With r²SCANh, we obtain for Cu₈MgCd₁₅In₇BS₃₂ (space group P1, no. 1) a net spin moment of 0.00 μ_B/atom.